Mo₂O₅Sn [No. 15] / r²SCAN+rVV10 / density 6.10 g/cm³ / energy above competing phases 24 meV/atom / cohesive energy 5.67 eV/atom / states at Fermi level 0.10 per eV per atom
Li₂Mo₃N₆V [No. 193] / r2SCAN / density 6.64 g/cm³ / energy above competing phases -70 meV/atom / cohesive energy 5.40 eV/atom / states at Fermi level 0.05 per eV per atom
Ti2RuO6 [P21/c] / r²SCAN+U / density 5.14 g/cm³ / energy above competing phases 27 meV/atom
CCaTi [No. 164] / r2SCAN / density 3.06 g/cm³ / energy above competing phases 471 meV/atom / cohesive energy 4.98 eV/atom / states at Fermi level 0.52 per eV per atom
CCrTi₃ [No. 12] / r2SCAN / density 4.96 g/cm³ / energy above competing phases 53 meV/atom / cohesive energy 5.43 eV/atom / states at Fermi level 0.71 per eV per atom
B₂O₃ [No. 36] / r2SCAN / density 3.11 g/cm³ / energy above competing phases 30 meV/atom / cohesive energy 6.69 eV/atom [expt.: B2O3 (amorphous, vitreous): density = 1.8766 g/cm³ (273 K); B2O3 (phase not stated): cohesive energy = 3145.7 kJ/mol (298 K, enthalpy of atomisation at 298.15 K)]
Mg₂S₅V₃ [No. 15] / r2SCAN / density 3.63 g/cm³ / energy above competing phases 38 meV/atom / cohesive energy 4.64 eV/atom
Hf₂MnN₅Ta [No. 8] / r2SCAN / density 9.53 g/cm³ / energy above competing phases 42 meV/atom / cohesive energy 6.73 eV/atom